According to r²SCAN+rVV10, ordered Cs$_2$Te$_{0.5}$S$_{0.5}$ [P4/mmm] has a m$_n$* parallel to the (001) plane of 0.40 m₀ and an effective electron mass in the c direction of 0.34 m₀. At the r²SCAN+rVV10 level, TlTaH2Cl8 [P-1] shows an electron m* at 3° relative to [10−1] of 1.0 m₀, an electron m* at 12° relative to [101] of 4.5 m₀ and an effective electron mass at 3° to the b* axis of 7.5 m₀. At the r2SCAN level, AgHfGeO5 [C2/c] shows an electron effective mass along a direction 3° from [100] of 9.5 m₀, a m$_e$* along b of 9.8 m₀ and an electron effective mass at 3° from the normal to the ab plane of 47 m₀. According to r2SCAN, Co$_2$GaNb$_2$Sb [I-42d] has a m$_n$* parallel to the (001) plane of 0.52 m₀ and an effective electron mass in the c direction of 0.94 m₀. At the r2SCAN level, F$_7$HgK$_3$ [Cm] shows a m$_e$* along b of 23 m₀ and an electron effective mass along a direction 5° from [100] of 31 m₀. At the r²SCAN+U level, La4V5Si4O22 [P-1] shows an electron effective mass m$_e$* (31° off the b-axis) of 0.94 m₀ and a CB effective mass m$_e$* at 31° from the a* direction of 1.6 m₀. According to r2SCAN, CrN [P6$_3$/mmc] has a m$_n$* parallel to the (001) plane of 8.2 m₀ and an effective electron mass in the c direction of 0.42 m₀. According to r²SCAN+rVV10, La6Ge3Se14 [P3] has a m$_n$* parallel to the (001) plane of 2.7 m₀ and an effective electron mass in the c direction of 0.56 m₀.